Calculated properties

- SiN:H (Si-rich, amorphous, H content 13 at.%, model Si52N56H16), reaction Si-N + HBr → Si-Br + H-N of one molecule with one Si-N bond, one representative 1.75 Å bond, attacked Si coordinated by 1 H and 3 N, leaving N by 3 Si at 108° and 133° to that bond: rev-vdW-DF2 on r2SCAN+rVV10 geometries (remark: barely checked against measurements; the glass is a bond-switching model; probably about 0.2 eV too low, to judge by coupled cluster on molecules; the highest of 2 saddles) transition state energy ETS (referenced to the free gas and pristine glass) 2.12 eV, reaction barrier measured from the molecule's most stable state beside the bond 0.48 eV
- gas-phase dissociative ionization e⁻ + WMe5 → WMe4 + CH3⁺ + 2 e⁻: CCSD(T)//ωB97X-D3(BJ) (remark: not checked against measurements) thermodynamic energy threshold E_thr at 0 K 11.60 eV
- the reaction N2O* → N2* + O* on Rh(111) precovered with 2.5 Me-amd per nm², 1.57 nm² cell, Me-amd: N,N'-dimethylacetamidinate: harmonic transition-state theory on r2SCAN+rVV10//rev-vdW-DF2 (remark: the same calculation in rev-vdW-DF2 missed its lab check on clean surfaces' barriers; the slab's lower magnetic state isn't used) log10 kf(200 °C) in s⁻¹ 12.5, log10 kf(300 °C) in s⁻¹ 12.5, log10 kf(400 °C) in s⁻¹ 12.6, log10 of the backward rate constant in site⁻¹ s⁻¹ at 300 °C and unit coverages -9.7, log10 of the reactive sticking probability at 300 °C, assuming no blocking by the layer 0.0
- clean (110) face of TiO2 in the rutile structure, Si atom (in Cl3Si; bonded to 3 Cl, and to Ti of the surface) of the adsorbed product of the step Si2Cl6 → SiCl3* + SiCl3* (SiCl3 = trichlorosilyl), coverage = 0.87/nm2: PBEsol ΔSCF on r2SCAN+rVV10 geometries (remark: not checked against measurements; the product may have lower forms) chemical shift ΔEb of the silicon 2p3/2 binding energy relative to silicon bonded to 3 chlorine atoms and to silicon in Si2Cl6 vapour -2.16 eV
- amorphous In-Ga-Zn-O (In:Ga:Zn = 3:2:1), In atom (bonded to 6 O; 3.74 Å from the defect) at interstitial H (charge +1; as a hydroxyl; nearest metals Ga at 2.4 Å, Zn at 2.4 Å, Zn at 2.6 Å, In at 2.6 Å and In at 2.7 Å): DFT-r2SCAN (remark: not checked against measurements; a learned potential made the glass; without the cell's charged background, about 0.2 eV higher per unit of positive charge; with the core hole its sign may differ) ΔEB(In 1s, initial state) with respect to the pristine-film In average -0.22 eV, In 1s binding energy shift in the initial-state approximation, relative to the same atom without the defect 0.08 eV
- polar o-phase (Pca21) ZrO2 (001) film with 6 layers of metal ions and vacuum on both sides, polar c axis, 1×2 cell, 2 OH⁻ on the P+ face and 2 H⁺ on the P− face, 2 La_Zr + 1 V_O per 53 Å² cell, La in the outermost cation layer of the P+ face: one-shot HSE06 on r2SCAN+rVV10 orbitals and geometries (remark: not checked against measurements) reaction energy for La doping that consumes hexagonal La2O3 and yields monoclinic ZrO2 -0.754 eV per La
- decomposition of adsorbed CH3CH(CH2)CH3 to adsorbed CH3C(CH2)CH3 and adsorbed H on aluminum-terminated θ-CuAl2(001) with 8.2 preadsorbed nitrogen atoms per square nanometer, cell cross-section 1.46 nm^2: RPBE//rev-vdW-DF2 (remark: not checked against measurements; the surface itself rearranges; the layer rearranges into a higher form than its reference, and a lower one may exist; the layer rearranges into a lower form than its reference; the layer has a lower arrangement that the search missed; the search may have missed a lower arrangement of the layer; may include a further rebuilding of the surface) ΔE of reaction with adsorbates at infinite separation 0.26 eV
- cubic gallium monophosphide, Au-on-Ga substitution, charge -1, spin 1/2, about Cs symmetry, nucleus: P with 3 Ga at 2.31 to 2.35 Å and 1 Au at 2.40 Å, 3.85 Å from the atom with the most spin, mean of 2 alike: PBEsol on HSE06 geometries (remark: the isotropic part lacks core polarization; in a test radical the isotropic part was over 25% off the all-electron value) isotropic ³¹P hyperfine coupling constant 43.7 MHz, dipolar ³¹P hyperfine coupling T (A∥ = A_iso + 2T) 27.3 MHz
- amorphous InGaZnO4 (cooled at 270 K/ps), O atom (neighbours Zn at 1.96 Å (which has 4 O), Zn at 2.02 Å (4 O), Zn at 2.06 Å (4 O), In at 2.22 Å (5 O)), defect-free, quenched sample 6, 1 eV broadening, energy scale calibrated to ZnO's measured peak: r2SCAN with a full core hole (remark: not checked against measurements; a learned potential made the glass) absolute height of the 1st of 3 peaks in the oxygen K-edge absorption spectrum 1.23 Mb, σ_abs at O K-edge peak 2 of 3 0.64 Mb, O K-edge XANES peak cross-section (peak 3 of 3) 0.43 Mb
- SiH3CH3* dissociation to SiH2CH3* + H* on the (111) face of Si-terminated NiSi2 carrying 5.2 CH2CHCH2 per nm², cell cross-section 1.15 nm^2: rev-vdW-DF2 (remark: not checked against measurements; the surface itself rearranges; the layer has a lower arrangement that the search missed; the search may have missed a lower arrangement of the layer) ΔE of reaction with adsorbates at infinite separation -0.37 eV
- non-crystalline ZnSnO3, reaction Sn-O + NH3 → Sn-NH2 + H-O of one molecule with one Sn-O bond, at a representative 2.04 Å Sn–O bond, with the attacked Sn coordinated by 6 O, and the leaving O by 2 Sn and 1 Zn at 127° and 128° to that bond: PBE0-D3(BJ) on r2SCAN+rVV10 geometries (remark: a learned potential made the glass) computed E_LUMO − E_HOMO at Γ for the starting cell without the molecule 3.13 eV, computed Eg (supercell, Γ, pre-reaction complex) 3.31 eV, computed Γ-point electronic gap of the cell in the reaction's final state 3.30 eV
- solid Mn(C5H5)(C3H4)(CO)2 (C3H4 has SMILES C=C=C), molecular crystal, space group P21/c, 8 formula units per primitive cell: rev-vdW-DF2 (remark: this method missed its lab check on differences between like compounds; this functional's sublimation energies depend on the pseudopotentials) energy of sublimation in the static-lattice approximation 90.6 kJ/mol, ΔH_sub(298 K) estimated as ΔE_static − 2RT 85.6 kJ/mol, crystal dissociation energy into unrelaxed monomers 92.1 kJ/mol, negative of the monomer deformation energy in the crystal (−E_def) -1.5 kJ/mol